We ran GGA-PBEsol on tetragonal Sc2Rh4InAl intermetallic (#123) and found that its G-modulus is 86 GPa and its Young's modulus of elasticity is 222 GPa.

We ran r2SCAN+U on cubic magnesium molybdenum oxide MgMoO4 (#214) and found that its G-modulus is 32 GPa and its Young's modulus of elasticity is 81 GPa.

When CoVO4 (P43) is calculated with r2SCAN+U, the G-modulus is 87 GPa and the Young's modulus of elasticity is 225 GPa.

We ran r²SCAN on hexagonal Hf2B2N (#187) and found that its G-modulus is 202 GPa and its Young's modulus of elasticity is 482 GPa.